{"compound": "RuCo", "system": "thin film exposing the (001) face, ≈12 Å thick, Ru → Mn substitution at the outermost Ru sites", "method": "optB88-vdW", "electron work function [eV]": 4.49}
{"compound": "tetragonal NbTiHfN3(1 1 0) surface", "space_group": "No. 107", "system": "d_slab = 8.7 Å", "method": "RPBE", "electron work function [eV]": 2.31}
{"compound": "tetragonal Ni3CoTa8", "space_group": "No. 89", "method": "PET-OMat-S (machine-learned potential)", "B_0 [GPa]": 206}
{"compound": "MoRu2Co", "space_group": "P4/mmm", "system": "Ti substituting for Mo, 25% Ti", "method": "AM05", "average DOS within approximately ±0.4 eV of the Fermi level [states/eV per atom]": 0.939}
{"compound": "α-germanium selenide", "method": "RPBE", "m_e* [m_e]": 0.21}
{"compound": "BiPd", "space_group": "P63/mmc", "system": "Sb substituting for Bi, 6.25% Sb", "method": "r²SCAN", "average DOS within approximately ±0.4 eV of the Fermi level [states/eV per atom]": 0.455}
{"compound": "monoclinic Ge3Sn2SiN8", "space_group": "No. 6", "method": "PET-OMat-S+D3(BJ) (machine-learned potential)", "B_0 [GPa]": 111}
{"compound": "orthorhombic TiZrHfN3(0 1 0) surface", "space_group": "No. 44", "system": "d_slab = 9.0 Å", "method": "r²SCAN", "remark": "doubtful: it includes the strain energy of another functional's geometry", "surface energy per unit area [J m⁻²]": 1.59}
{"compound": "trigonal TiAsI", "space_group": "No. 156", "system": "two-dimensional (2D) nanosheet, 1 monolayer", "method": "r²SCAN", "remark": "doubtful", "electron affinity [eV]": 4.85}
{"compound": "tetragonal Ga5Pd", "space_group": "No. 140", "method": "PBE", "remark": "doubtful", "average DOS within approximately ±0.4 eV of the Fermi level [states/eV per atom]": 0.240}
{"compound": "LaB5C", "space_group": "P4mm", "system": "(110) surface, 5.9 Å film", "method": "LDA", "VBM depth below vacuum [eV]": 5.08}
{"compound": "trigonal AlGa5As6", "space_group": "No. 156", "system": "neutral Ga vacancy (V_Ga) (site 1 of 5), 48-atom supercell", "method": "LDA", "remark": "doubtful: the moment doesn't fit the electron count, so bands are partly filled on this k-mesh", "total spin magnetic moment of the cell [Bohr magnetons]": 0.572, "highest spin moment of any atom [Bohr magnetons]": 0.137}
{"compound": "MoGeSi", "space_group": "I4mm", "system": "neutral Ge vacancy, 27-atom cell, from the pure elements", "method": "PBEsol", "ΔE_f [eV]": 2.76}
{"compound": "monoclinic Bi2Sb2Se3TeS2", "space_group": "No. 6", "system": "two-dimensional (2D) nanosheet, 1 monolayer", "method": "MACE-MPA-0+D3(BJ) (machine-learned potential)", "cleavage energy E_cl [J m⁻²]": 0.36}
{"compound": "monoclinic CdMgI4", "space_group": "No. 12", "system": "two-dimensional (2D) nanosheet, 1 monolayer", "method": "PBE+D3(BJ)", "formation enthalpy [eV per atom]": -1.05}
{"compound": "trigonal calcium nitride hydride(11-20) surface", "space_group": "No. 164", "system": "d_slab = 7.0 Å", "method": "PBE", "surface energy per unit area [J m⁻²]": 0.89}
{"compound": "LiGaSSe", "space_group": "Pmn21", "system": "(100) surface, 9.7 Å film", "method": "PBE", "VBM depth below vacuum [eV]": 5.59}
{"compound": "monoclinic TiHfN2", "space_group": "No. 10", "system": "neutral Ti vacancy (V_Ti) (site 2 of 2), 24-atom supercell", "method": "PBE", "average DOS within approximately ±0.4 eV of the Fermi level [states/eV per atom]": 0.321}
{"compound": "orthorhombic ZrHf3", "space_group": "No. 25", "method": "PBEsol", "average DOS within approximately ±0.4 eV of the Fermi level [states/eV per atom]": 0.931, "G_H [GPa]": 51.39, "Hill Young's modulus E_H [GPa]": 133.4}
{"compound": "cubic potassium iodide", "space_group": "No. 221", "system": "substitutional Te impurity at the I site (Te_I), substituted fraction x = 1/16", "method": "PBEsol", "lattice parameter a [Å]": 4.223, "mean distance between the dopant and its 8 nearest neighbours [Å]": 3.647, "volumetric strain based on volume per atom [%]": -0.236}
{"compound": "hexagonal Pt6TiZr", "space_group": "No. 194", "method": "PBEsol", "lattice parameter a [Å]": 5.588, "c [Å]": 9.091}
{"compound": "B27 titanium monosilicide(1 0 0) surface", "system": "d_slab = 9.8 Å", "method": "r²SCAN", "electron work function [eV]": 2.92}
{"compound": "NiCu2", "space_group": "C2/m", "method": "PBE", "mean atomic volume [Å³/atom]": 11.5}
{"compound": "monoclinic Co5Fe2(1 0 0) surface", "space_group": "No. 12", "system": "d_slab = 4.1 Å", "method": "revPBE", "net magnetic moment μ [μB per atom]": 2.09}
{"compound": "ZnPd", "system": "thin film exposing the (101) face, ≈9 Å thick, Zn → Au substitution at the outermost Zn sites", "method": "LDA", "electron work function [eV]": 5.56}
{"compound": "CsRbSnCl6", "space_group": "F-43m", "method": "SevenNet-0 (machine-learned potential)", "formation enthalpy [eV per atom]": -1.59}
{"compound": "Hf3ZrO8", "space_group": "P-4m2", "method": "HSE06@PBE", "theoretical widest gap in the density of states around E_F [eV]": 6.396, "theoretical highest occupied to lowest unoccupied eigenvalue gap [eV]": 6.396}
{"compound": "Ti3Cr3S", "space_group": "Cm", "system": "(010) surface, 3.8 Å film", "method": "PBE", "remark": "doubtful", "electron work function [eV]": 3.07}
{"compound": "trigonal Zn7CdS8", "space_group": "No. 156", "system": "substitutional Ag impurity at the Cd site (Ag_Cd), substituted fraction x = 1/4", "method": "r²SCAN", "remark": "doubtful: the moment doesn't fit the electron count, so bands are partly filled on this k-mesh", "total spin magnetic moment of the cell [Bohr magnetons]": 0.778, "highest spin moment of any atom [Bohr magnetons]": 0.132}
{"compound": "rutile-type silica", "system": "substitutional Ge impurity at the Si site (Ge_Si), substituted fraction x = 1/8", "method": "PBEsol", "substitutional energy [eV]": 3.36}
{"compound": "orthorhombic TiZrSrBaO6", "space_group": "No. 25", "method": "LDA+U", "remark": "doubtful", "hole conductivity effective mass (directional harmonic mean) [m_e]": 1.240}
{"compound": "SnO2", "space_group": "P3121", "system": "(0001) surface, 8.3 Å film", "method": "PBE", "theoretical bandgap energy [eV]": 1.61, "measured": "bulk SnO2 (P42/mnm): band gap = 3.6 eV (0 K)"}